{"formula": "As_Si at the a-Ti0.62(Si,Ge)0.38/Si0.5Ge0.5 contact (sample 3, plane 1, site 1, neighbors: 3 Ti, 2 Ge, 1 Si)", "xc": "r2SCAN", "excess volume introduced by the dopant [Å^3]": 2.03, "residual energy (dopant removed) [eV]": 0.0019, "residual volume change after dopant removal (absolute value) [Å^3]": 0.16}
{"formula": "sample 17 of the contact of amorphous Ti0.50Si0.50 on silicon with Si replaced by As at plane 5, site 1 (4 Si neighbours)", "xc": "r2SCAN", "excess volume introduced by the dopant [Å^3]": 1.93, "residual energy (dopant removed) [eV]": 0.00056, "residual volume change after dopant removal (absolute value) [Å^3]": 0.24}
{"formula": "P dopant occupying Si site 1 in layer 3 of an amorphous Ti0.50(Si,Ge)0.50 contact to Si0.5Ge0.5 (2 Ge and 2 Si nearest neighbors, sample 3)", "xc": "r2SCAN", "excess volume introduced by the dopant [Å^3]": 5.98, "residual energy (dopant removed) [eV]": -0.00065, "residual volume change after dopant removal (absolute value) [Å^3]": 0.89}